Calculations on ZrNb5N6 [R32] with DFT (LDA) (remark: doubtful: it includes the strain energy of another functional's geometry) yield an E_f of -1.59 eV atom⁻¹.
Calculations on LiKMoO4 [I-4] with DFT (PBEsol) yield an E_f of -2.12 eV atom⁻¹.
Calculations on MgHf3C [Pm-3m] with hybrid DFT (HSE06) (remark: doubtful: it includes the strain energy of another functional's geometry) yield an E_f of -0.37 eV atom⁻¹.
Calculations on Ba4Sc4AsP3 [I4mm] with MACE-MPA-0 (machine-learned potential) yield an E_f of -0.96 eV atom⁻¹.
Calculations on Ba4MgIn [P4/mmm] with DFT (r2SCAN) yield an E_f of -0.23 eV atom⁻¹.
Calculations on NiAuTe [F-43m] with hybrid DFT (HSE06) (remark: doubtful: it includes the strain energy of another functional's geometry) yield an E_f of -0.02 eV atom⁻¹.
With DFT (LDA), we obtain for HfIrSn [F-43m] an E_f of -0.68 eV atom⁻¹.
Calculations on NaAlPb2O6 [R3] with DFT (r2SCAN) yield an E_f of -1.68 eV atom⁻¹.